Simulation summary

Crystal	Symmetry	System	Theory	Remark	Isotropic ⁵¹V hyperfine coupling a [MHz]	Axial ⁵¹V hyperfine coupling b (A∥ = a + 2b) [MHz]
zinc-blende SiGe	F-43m	interstitial vanadium (V, which isn't a vacancy), an ordered alloy, charge +1, spin 2, about Td symmetry, nucleus: V with 4 Si at 2.51 Å and 6 Ge at 2.80 to 2.82 Å, part of the defect and with the most spin	r²SCAN on HSE06 geometries	transition-metal guests' couplings missed their lab check; the ground state is unsure; a mean over unlike nuclei or directions; the orbital term is left out, and may be large	-11.7	0.00